DFT results

non-crystalline InGaZnO₄, Zn atom (bonded to 4 O; 3.04 Å from the defect) at interstitial H (charge -1; as H on metal; nearest metals Zn at 1.6 Å, Zn at 1.7 Å, Zn at 3.0 Å, Ga at 3.1 Å and Zn at 3.2 Å) / HSE06 on r2SCAN geometries (remark: such values missed their lab check; a learned potential made the glass; usually not the lowest form at this charge) / ⁶⁷Zn NQCC (C_Q): 32.3 MHz
amorphous phase of In-Ga-Zn-O with 5:1:6 cation stoichiometry, Zn atom (bonded to 4 O; 2.59 Å from the defect) at an O vacancy holding one H (charge -1; as H on metal; the missing O was bonded to 2 In and 2 Zn; nearest metals Zn at 1.8 Å, In at 2.0 Å, Zn at 2.3 Å, In at 2.7 Å and In at 3.7 Å) / r2SCAN (remark: such values missed their lab check; a learned potential made the glass; it may ionize in a larger cell; metals trap two of the electrons, and in HSE06 such forms are almost never as stable as charge +1) / ⁶⁷Zn NQCC (C_Q): 21.0 MHz / asymmetry parameter η of the electric field gradient tensor: 0.55
amorphous phase of In-Ga-Zn-O with 1:1:4 cation stoichiometry, Zn atom (bonded to 3 O; to 4 O without the defect; 2.38 Å from the defect) at an O vacancy holding two H (charge +2; as one H on metal and a hydroxyl; the missing O was bonded to 1 In and 3 Zn; nearest metals Zn at 1.9 Å, Zn at 2.0 Å, Zn at 2.4 Å, In at 2.6 Å and Ga at 3.1 Å) / LAK on r2SCAN geometries (remark: such values missed their lab check; a learned potential made the glass) / ⁶⁷Zn NQCC (C_Q): 48.0 MHz
amorphous phase of In-Ga-Zn-O with 1:1:2 cation stoichiometry, Zn atom (bonded to 4 O at 1.88 to 2.17 Å), quenched, defect-free, sample ID 3 / r2SCAN (remark: such values missed their lab check; a learned potential made the glass) / ⁶⁷Zn NQCC (C_Q): 30.7 MHz / asymmetry parameter η of the electric field gradient tensor: 0.27
amorphous phase of In-Ga-Zn-O with 4:2:3 cation stoichiometry, Zn atom (bonded to 4 O; 2.67 Å from the defect) at an O vacancy (charge 0; the missing O was bonded to 2 In and 1 Ga; nearest metals Ga at 1.4 Å, In at 1.8 Å, In at 2.3 Å, Zn at 2.7 Å and Zn at 3.4 Å) / LAK on r2SCAN geometries (remark: such values missed their lab check; a learned potential made the glass) / ⁶⁷Zn NQCC (C_Q): 18.3 MHz
amorphous In-Zn oxide (In:Zn = 1:3), Zn atom (bonded to 4 O; 3.73 Å from the defect) at an O vacancy (charge +2; the missing O was bonded to 1 In and 3 Zn; nearest metals In at 2.1 Å, Zn at 2.3 Å, Zn at 2.7 Å, Zn at 3.1 Å and Zn at 3.2 Å) / r2SCAN (remark: such values missed their lab check; a learned potential made the glass) / ⁶⁷Zn NQCC (C_Q): 25.8 MHz / asymmetry parameter η of the electric field gradient tensor: 0.84
amorphous phase of In-Ga-Zn-O with 1:3:2 cation stoichiometry, Zn atom (bonded to 4 O at 1.90 to 2.04 Å), quenched, defect-free, sample ID 7 / r2SCAN (remark: such values missed their lab check; a learned potential made the glass) / ⁶⁷Zn NQCC (C_Q): 23.6 MHz / asymmetry parameter η of the electric field gradient tensor: 0.66
amorphous In-Ga-Zn oxide (In:Ga:Zn = 2:1:1), Zn atom (bonded to 4 O and 1 H; to 5 O without the defect; 1.86 Å from the defect) at an O vacancy holding one H (charge +1; as H on metal; the missing O was bonded to 2 Ga and 1 Zn; nearest metals Ga at 1.8 Å, Zn at 1.9 Å, Ga at 2.6 Å, Ga at 2.7 Å and Ga at 3.7 Å) / r2SCAN (remark: such values missed their lab check; a learned potential made the glass) / ⁶⁷Zn NQCC (C_Q): -37.8 MHz / asymmetry parameter η of the electric field gradient tensor: 0.47